Calculated properties

With DFT (r2SCAN), we obtain for NaAu3O4 [C2/m, no. 12] a bulk modulus B of 52 GPa.

Calculations on NiAs-type TiS with DFT (LDA) yield a ΔEf of -1.67 eV per atom. Measurements on it find a formation enthalpy of -65 kcal/mol, or -1.41 eV/atom (298 K).